DFT results

At the HSE06 level, polar orthorhombic (Pca21) ZrO2 with Ca on 6.25% of the cation sites and Nb on 12.5% of the cation sites (stress-free, one quasi-random Zr26Nb4Ca2O64 cell) (remark: not checked against measurements) shows a mean optical dielectric constant of 4.74.

According to r2SCAN+rVV10, tetragonal (P42/nmc) ZrO2 with Mg on 6.25% of the cation sites and W on 6.25% of the cation sites (stress-free, one quasi-random Zr28Mg2W2O64 cell) (remark: not checked against measurements; the tetragonal cell is distorted, and is tetragonal only on average) has a mean optical dielectric constant of 5.03.